Computed values

With r²SCAN, we obtain for V$_3$Ta$_2$NbC$_6$ (P4mm) a V/N of 10.2 Å^3/atom.